{"compound": "W(110)/a-Al2O3/W(110) stack with 6.2 extra O atoms per nm²", "system": "added Si atom (bonded to 4 O at 1.60 to 1.66 Å; 3.1 Å into the amorphous Al2O3 from the electrode's outer plane) at Si on Al's site (3.1 Å into the amorphous Al2O3 from the electrode's outer plane) in a stack", "method": "r²SCAN ΔSCF", "remark": "atoms' shifts narrowly missed their lab check; one small model of the interface; the stack has a lower, rebuilt form; includes a wider rearrangement of the stack; the oxide's binding energies are probably too high", "Si 2p BE (vs. EF, calibrated to one measured line) [eV]": 103.46}